DFT results

Cs2 Nd1 S4 Sc1 (P2/c, no. 13), (011) facet
functional: r²SCAN+rVV10
surface formation energy: 0.49 J m-2

Cu1 Ga3 Nd2 (Imm2, no. 44), (114) facet
functional: DFT (PBEsol)
surface formation energy: 1.26 J m-2

As7 Co4 Na1 Zr6 (P3m1, no. 156), (0001) facet, treated as non-magnetic
functional: r2SCAN meta-GGA
surface formation energy: 0.52 J m-2

Nd2Re3B6 (C2/c), (11-1) surface
functional: r2SCAN meta-GGA
surface formation energy: 1.88 J m-2

HfZrC2 (I41/amd), (100) surface
functional: r2SCAN meta-GGA
surface formation energy: 1.79 J m-2

Y2Cu15 (R-3m), (01-12) surface
functional: r2SCAN meta-GGA
surface formation energy: 1.54 J m-2

Mg3 S1 Se2 (Immm, no. 71), (010) facet
functional: r²SCAN+rVV10
surface formation energy: 0.55 J m-2

Pt4ZnGa4Si3 (P-42m), (221) surface
functional: r2SCAN meta-GGA
surface formation energy: 1.13 J m-2

As4 S3 Se3 (Cm, no. 8), (401) facet
functional: r²SCAN+rVV10
surface formation energy: 0.20 J m-2

silver(I) arsenate (P-43n, no. 218), (310) facet
functional: r2SCAN meta-GGA
remark: perhaps lowered by a distortion
surface formation energy: 0.55 J m-2

Bi1 K3 O9 Pa2 (Cmmm, no. 65), (210) facet
functional: r2SCAN meta-GGA
remark: may be polar
surface formation energy: 1.01 J m-2

Fe3 Pd1 Zr2 (R-3m, no. 166), (20-25) facet
functional: r2SCAN meta-GGA
surface formation energy: 2.29 J m-2

B24 Li5 Ti10 (P2/m, no. 10), (001) facet
functional: r2SCAN meta-GGA
surface formation energy: 0.22 J m-2

Cs1 Hf2 N3 (P-3m1, no. 164), (0001) facet
functional: r2SCAN meta-GGA
remark: may be polar
surface formation energy: 1.81 J m-2

As1 Ge8 Te1 (Cmc2_1, no. 36), (021) facet
functional: r²SCAN+D4
remark: may be polar
surface formation energy: 0.93 J m-2

C3S2 (Cmce), (112) surface
functional: r²SCAN+rVV10
surface formation energy: 0.12 J m-2